decomposition of surface-bound CH3NC to surface-bound CH2NC and hydrogen adatom on Rh(111); rev-vdW-DF2 (remark: not checked against measurements); reaction energy (each species adsorbed separately) 0.18 eV
silylation channel of the gas-phase Ta(CH3)3Cl2 + SiH4 reaction leading to Ta(SiH3)(CH3)3Cl + HCl; PBE0-D3(BJ)//ωB97X-D3(BJ) (remark: not checked against measurements); reaction enthalpy at 298 K 169.8 kJ/mol
reaction CoOCl(g) + e⁻ → CoCl(g) + O⁻(g); PBE0-D3(BJ)//ωB97X-D3(BJ) (remark: not checked against measurements); thermochemical threshold energy at 0 K 2.78 eV
bare (-111) surface of monoclinic HfO2, surface O atom (bonded to 3 Hf; 2.5 Å below the surface's top heavy atom; one of 3 alike); PBEsol ΔSCF on r2SCAN+rVV10 geometries (remark: its lab check passed, but had no case like this); core-level O 1s binding energy (from the vacuum level, calibrated to one measured line) 535.46 eV; core-level O 1s binding-energy shift (relative to the substrate's own line) -0.20 eV
bare W(110), reaction [C4H10O3P]H* + Hf(MeCp)2Me(OMe) → [C4H10O3P]Hf(MeCp)2(OMe)* + CH4 (Hf(MeCp)2Me(OMe) = methoxo(methyl)bis(methylcyclopentadienyl)hafnium) at a full inhibitor layer of butylphosphonic acid (bound by BuPO3H2 → PC4H10O3* + ½ H2; 5.4 per nm²), less one molecule per cell,, 1.48 nm² cell, gas at 10 Pa; transition-state theory on rev-vdW-DF2//r2SCAN+rVV10 (remark: not checked against measurements; the reference layer relaxed to a lower form; with estimated vibrations); Arrhenius activation energy of the reaction from the adsorbed state (250 °C) 1.42 eV; log10 of the rate constant of the reaction from the adsorbed state in s⁻¹ (250 °C) -3.9; log10 of the reaction probability per collision (250 °C) -18.2
amorphous mixed oxide of indium, gallium and zinc in the atomic proportions 1:1:2, O vacancy (charge +1; the missing O was bonded to 2 In and 2 Zn; nearest metals Zn at 1.9 Å, In at 2.0 Å, In at 2.5 Å, Zn at 3.0 Å and Ga at 3.4 Å); HSE06 on r2SCAN geometries (remark: not checked against measurements; a learned potential made the glass; this form is never the stable one in HSE06); standard deviation of the whole ESR pattern from In, Ga and H hyperfine splittings 337.0 mT; standard deviation of the whole ESR pattern from In, Ga and H hyperfine splittings (without the nucleus that adds most) 18.6 mT; participation ratio of the spin (as a share of a cell of about 160 atoms) 0.042
4H-SiC(0001), with one OH on each top Si atom, reaction O-H* + MoO2Cl2 → O-MoO2Cl* + HCl (first ligand exchange), 0.98 nm² cell; r2SCAN+rVV10 (remark: this method missed its lab check on barriers; a higher saddle may lie on the way; on the hexagonally stacked one of this polytype's two terraces); activation barrier (from the adsorbed state) 0.70 eV; transition-state energy (relative to the separated reactants) 0.25 eV; reverse barrier (from the adsorbed products) 0.91 eV; overall barrier (largest rise from any state to a later one, desorption included) 0.70 eV
amorphous SiO2 bearing 4.1 OH groups per square nanometer, C atom (in a molecule with no bond to the surface; bonded to 3 H and C; 2.9 Å above the adsorbate-free surface's top heavy atom) of intact adsorbed (3-aminopropyl)triethoxysilane, surface concentration Γ = 0.69 nm⁻²; r2SCAN ΔSCF on r2SCAN+rVV10 geometries (remark: not checked against measurements; one small patch, and a learned potential made the glass; the surface is metastable, as it has a lower form); core-level C 1s binding-energy shift (relative to C bonded to 3 H and C in gaseous APTES) 0.70 eV; initial-state part of the C 1s shift (relative to C bonded to 3 H and C in gaseous APTES) 1.18 eV; final-state (screening) part of the C 1s shift (relative to C bonded to 3 H and C in gaseous APTES) -0.48 eV
nickel hydride (Fm-3m), cell and coordinates from the r²SCAN meta-GGA; HSE06 hybrid DFT; ballistic conductance per area (across the (001) plane) 1.07 ×10¹⁵ S/m²; ballistic conductance per area (across the (110) plane) 1.06 ×10¹⁵ S/m²; ballistic conductance per area (across the (111) plane) 1.02 ×10¹⁵ S/m²
bare Pt(111), reaction Mo(PhEt)2 → Mo(PhEt)* + PhEt* (Mo(PhEt)2 = bis(ethylbenzene)molybdenum), 1.07 nm² cell; r2SCAN+rVV10 (remark: not checked against measurements; a structure isn't fully relaxed; its electronic state is in doubt); reaction energy (from the separated reactants to the adsorbed products) -3.88 eV
amorphous mixed oxide of indium, gallium and zinc in the atomic proportions 1:1:4, O atom (bonded to 1 Ga and 3 Zn; 2.91 Å from the defect) at an O vacancy holding one H (charge -1; as H on metal; the missing O was bonded to 1 Ga and 2 Zn; nearest metals Ga at 1.9 Å, Zn at 2.0 Å, Zn at 2.5 Å, Zn at 3.5 Å and Zn at 3.6 Å); HSE06 on r2SCAN geometries (remark: such values missed their lab check; a learned potential made the glass; metals trap two of the electrons, and in HSE06 such forms are almost never as stable as charge +1; includes a lasting rearrangement of the glass); quadrupole coupling C_Q of ¹⁷O 3.02 MHz
the gas-phase abstraction Ta(CH3)3Cl2 + H → Ta(CH3)3Cl + HCl; ωB97X-D3(BJ); Hirshfeld charge on the Ta in the first product 0.62 e; H-Cl distance (new bond in the second product) 1.28 Å; H-Cl Mayer bond order (new bond in the second product) 0.99
reaction Ir(MeCp)(cod)(g) + 75/2 H2O2(g) → Ir(s) + 14 CO2(g) + 47 H2O(g), cod: 1,5-cyclooctadiene; ωB97M(2) with measured sublimation enthalpies (remark: the same calculation in ωB97M-V missed its lab check); reaction enthalpy at 298 K -123.40 eV
amorphous mixed oxide of indium, gallium and zinc in the atomic proportions 5:1:6, Zn atom (bonded to 4 O; to 5 O without the defect; 2.38 Å from the defect) at an O vacancy holding two H (charge +2; as one H on metal and a hydroxyl; the missing O was bonded to 1 In and 3 Zn; nearest metals Zn at 1.8 Å, In at 2.0 Å, Zn at 2.4 Å, Zn at 2.4 Å and In at 3.6 Å); r2SCAN meta-GGA (remark: not checked against measurements; a learned potential made the glass; includes a lasting rearrangement of the glass; without the cell's charged background, about 0.2 eV higher per unit of positive charge; with the core hole its sign may differ); initial-state Zn 1s binding-energy shift (relative to its element's mean in the defect-free film) 0.23 eV; initial-state Zn 1s binding-energy shift (relative to the same atom without the defect) 0.54 eV
rhodium silicide (Pnma), oxygen interstitial, other low-energy O position, 1 Si + 3 Rh coordination, distance to nearest ideal Si site 1.20 Å; r2SCAN meta-GGA (remark: not checked against measurements); relative energy (above r2SCAN's most stable site, which has O next to 3 Si and 1 Rh; without zero-point energy) 0.13 eV
[Hg(C2O4)(H2O)3](aq), distorted square pyramidal, singlet, ligand bound by 2 carboxyl O; ligand, in any protonation state: oxalate; B3LYP-D4/C-PCM with no outer waters; O-H bond length of the most positive H 0.973 Å; zero-point energy 253.9 kJ/mol; coordination number of Hg 5
amorphous Ta2O5 with 4.7 OH per nm², reaction C5H13O2Si* + H* → C3H8 + C2H6O2Si* at a full inhibitor layer of trimethoxy(propyl)silane (bound by Si(nPr)(OMe)3 + H* → SiC5H13O2* + CH4O; 1.6 per nm²), 1.27 nm² cell; transition-state theory on optB88-vdW//r2SCAN+rVV10 (remark: r2SCAN+rVV10 missed its lab check on layers' densities and losses; one patch of a glass that a learned potential made; the slab has a lower form; with estimated vibrations); log10 of the rate constant of the forward reaction in s⁻¹ (250 °C) -3.4
hafnium monosilicide (Pnma), (101) slab, outer planes as cut: Si/Si/HfSi/Hf at depths of 0.0/0.8/1.2/2.3 Å, axes: 6.9 × 3.8 × 5.2 Å; optB88-vdW//rev-vdW-DF2 (remark: not checked against measurements); surface energy (at mid-range chemical potentials) 2.01 J/m2
Al at the coincidence-site interface formed by joining Cu(111) to Ti(0001), 1 solute per 0.66 nm², 4:3 surface unit cell match, twist angle 30°, Ti strain -0.6% and -0.6%; r2SCAN meta-GGA (remark: this method missed its lab check; an idealized interface, with no sites tried inside the Ti; the conductor would break within itself first); Rice-Wang change in the work of separation per solute atom (negative if embrittling) (solute on the Cu fracture surface) -0.16 eV; change in the work of separation per area (solute on the Cu fracture surface) -0.04 J/m²
O vacancy with 2 added Cl atoms near the amorphous SiO2/amorphous InGaZnO4 interface, depth in a-InGaZnO4 = 0.8 Å, relative to interface 1; HSE06 hybrid DFT (remark: one site in one model; a lower structure may be missing; includes a wider rearrangement of the stack; its depth differs with its charge; not checked against measurements); binding energy (positive if bound) relative to 2 free Cl atoms (charge +2 before and after) 1.66 eV; binding energy (positive if bound) relative to 2 free Cl atoms (Fermi level at the VBM of amorphous InGaZnO4) 1.66 eV
wurtzite CoO(0001) with 5.7 bridging OH per nm² (a model of native cobalt oxide), reaction O-H* + Hf(NMe2)4 → O-Hf(NMe2)3* + HNMe2 (Hf(NMe2)4 = tetrakis(dimethylamido)hafnium) at a full inhibitor layer of butanethiol (bound by BuSH + OH* → C4H9S* + H2O; 5.7 per nm²), less one molecule per cell,, lateral cell area 1.40 nm², under 10 Pa of gas; transition-state theory on HSE06-D3(BJ)//r2SCAN+rVV10 (remark: not checked against measurements; from a constrained structure, not a true saddle; the final products' energy is unknown; with estimated vibrations); log10 of the net rate per site in s⁻¹, ignoring competing reactions (150 °C) -44.1; log10 of the net rate per site in s⁻¹, ignoring competing reactions (250 °C) -36.7; log10 of the net rate per site in s⁻¹, ignoring competing reactions (350 °C) -31.6
CHC adsorbed on Ru(0001) with an I precoverage of 5.9 nm⁻², in-plane cell area 1.02 nm²; rev-vdW-DF2; shortest bond from adsorbate C to surface Ru 1.98 Å; C-C bond length within the adsorbate 1.39 Å; C-H bond length within the adsorbate 1.09 Å
ruthenium aluminide (Pm-3m), freestanding [111]-oriented nanowire, 1.33 nm in diameter,, longitudinal transport at 300 K, one 54-atom Al27Ru27 unit per period; r2SCAN meta-GGA (remark: not checked against measurements; magnetic here, unlike the bulk, perhaps spuriously; functionals differ widely on its moments; the k-mesh may miscount a channel); ballistic conductance 10.8 G₀; ballistic conductance per cross-sectional area 0.602 ×10¹⁵ S/m²; ratio to the bulk's ballistic conductance per area 0.434; ratio to the bulk's conductivity (at the same constant relaxation time) 0.178; share of the ballistic conductance in the majority spin channel 47 %
the gas-phase dissociative ionization e⁻ + SiH2BrI → SiH2Br + I⁺ + 2 e⁻; ωB97M-V//ωB97X-D3(BJ) (remark: not checked against measurements); thermochemical threshold energy at 0 K 13.42 eV